Task: estimate the PET-OMat-S (machine-learned potential) result for Ir3 Ni2 (C2/m, No. 12) (remark: without LO-TO splitting).
Answer: top optical phonon 223 cm-1